## gas-phase dissociation Ga(OH)(Me-amd)2⁻ (rearranged) → Ga(Me-amd)2⁻ (rearranged) + OH, Me-amd: N,N'-dimethylacetamidinato
ωB97M-V//ωB97X-D3(BJ) results
remark: not checked against measurements; the ion is at best metastable; a dipole-bound anion wouldn't show in this basis
ΔE_diss(0 K): 3.15 eV

## CF2C(O)O on F-precovered Ir(111) (7.8 F/nm²), 1.03 nm² cell
RPBE//rev-vdW-DF2 results
remark: the same calculation in rev-vdW-DF2 missed its lab check on clean surfaces
formation energy relative to H2O(g), CH4(g), HF(g) and H2(g): 6.00 eV
change in adsorption energy relative to the clean surface (positive = weaker binding): 0.30 eV

## reaction Ni(CO)4* → Ni(CO)3* + CO* on Ni-terminated δ-Ni2Si(100) (axes b < a < c) precovered with 22.9 Ni per nm², 1.05 nm² cell
harmonic transition-state theory on optB88-vdW//rev-vdW-DF2 results
remark: the same calculation in rev-vdW-DF2 missed its lab check on clean surfaces' barriers; it may split as it lands; may be too fast, as any rise to the separated fragments isn't counted
lg(k_fwd/s⁻¹) at 200 °C: 12.5
lg(k_fwd/s⁻¹) at 300 °C: 12.5
lg(k_fwd/s⁻¹) at 400 °C: 12.5

## the aqueous cleavage of the Si-Br bond of Si(SiH3)3-Br (a cluster model of silicon after a halogen's etch) by F⁻, 3 further explicit waters, etchant at 1 mol/L, associative path
ωB97M-V/SMD//B3LYP-D4 results
remark: this method missed its lab check; rough, as its top isn't a saddle
gas-phase electronic component of the free-energy barrier at 25 °C: -68.5 kJ/mol
continuum solvation contribution to the Gibbs energy of activation at 25 °C: 41.9 kJ/mol
ΔZPE term of the free-energy barrier ΔG‡ at 25 °C: 6.9 kJ/mol
ΔH‡_thermal (25 °C, excl. ZPE): 0.2 kJ/mol
entropy term (-TΔS) of the free energy barrier at 25 °C: 55.1 kJ/mol

## 4H-SiC (space group P63mc), Os on Si's site, 4H polytype, charge -1, spin 1/2, on the hexagonal site of Si, about Cs symmetry, nucleus: Os with 4 C at 2.00 to 2.06 Å, part of the defect and with the most spin
PBEsol on HSE06 geometries results
net unpaired spin inside the atomic Voronoi polyhedron: 0.288 electrons

## AlHCl* → AlH* + Cl* on the Al-terminated Ni2Al3(10-11) surface
harmonic transition-state theory on RPBE//rev-vdW-DF2 results
lg(k_fwd/s⁻¹) at 200 °C: 8.3
lg(k_fwd/s⁻¹) at 300 °C: 9.0
lg(k_fwd/s⁻¹) at 400 °C: 9.5
log10 of the reverse rate constant in s⁻¹ at 300 °C, per site at unit coverages: 7.5

## hydroxylated α-Al2O3 (0001) facet with bridge-bonded OH at a surface concentration of 15.3/nm², C atom (bonded to O and 2 C; one of 6 alike) of intact adsorbed In(acac)3, coverage 0.73 per nm²
r2SCAN ΔSCF on r2SCAN+rVV10 geometries results
remark: not checked against measurements
initial-state part of the C 1s shift (relative to C bonded to O and 2 C in gaseous In(acac)3): -0.05 eV

## the reaction Zr(MeCp)2* → Zr(cyclo[C(CH2)CHCHCHCH])(MeCp)* + H* on Al-terminated D023-ZrAl3(110)
RPBE//rev-vdW-DF2 results
remark: this method puts whole depositions too far uphill
surface reaction energy ΔE, each adsorbate in its own cell: 0.62 eV